Ru (P6<sub>3</sub>/mmc), decohesion at a (0001) layer of interstitial hydrogen atoms, Γ_H = 3.95 nm⁻² (1 per 4 primitive 2D cells), cell charge q = 0, cleaved between atomic planes spaced by 2.13 Å; r2SCAN+rVV10 on r2SCAN geometries (remark: not checked against measurements); change in the work of rigid separation from the pure host value, per hydrogen atom -1.05 eV; ideal cleavage strength (rigid separation, estimated at the opening where the r2SCAN stress peaks) 38.8 GPa; relative change in peak traction compared with the pure crystal, estimated at the r2SCAN peak opening -7.7 %
Si, interstitial Nb (Nb<sub>i</sub>), charge +2, spin 3/2, about Td symmetry, nucleus: Si with 4 Si at 2.36 Å, 9.73 Å from the atom with the most spin, mean of 12 alike; PBEsol on HSE06 geometries (remark: sensitive to the k-mesh); integrated spin magnetization in the atom's Voronoi volume 0.007 electrons
amorphous Ga2O3, Ga atom (neighbours O at 1.80, 1.82, 1.83 and 1.85 Å; nearest metal Ga at 3.01 Å; 4.52 Å from the defect) at interstitial H (charge 0; as unbonded H; nearest metals Ga at 2.4 Å, Ga at 2.7 Å, Ga at 2.8 Å, Ga at 2.9 Å and Ga at 3.0 Å); HSE06 on r2SCAN geometries (remark: a learned potential made the glass; this form is never the stable one in HSE06); site-projected s spin magnetisation (PAW sphere) 0.001 electrons; p spin population ρ<sub>p</sub> inside the atom's PAW sphere 0.002 electrons; atomic d spin population ρ<sub>d</sub> within the PAW radius 0.000 electrons
AlN(0001) with 3/4 ML NH<sub>2</sub> and 1/4 ML NH<sub>3</sub> on the top-layer Al atoms, reaction N-H* + Ru(cymene)(chd) → N-Ru(chd)(cymene·H)* (Ru(cymene)(chd) = (1,3-cyclohexadiene)(p-cymene)ruthenium), in-plane cell area 1.00 nm²; HSE06-D3(BJ)//r2SCAN+rVV10 (remark: not checked against measurements; the path runs on past a lower product; the polar slab has an unscreened field); reaction energy with the products still adsorbed, referenced to the separated reactants 1.47 eV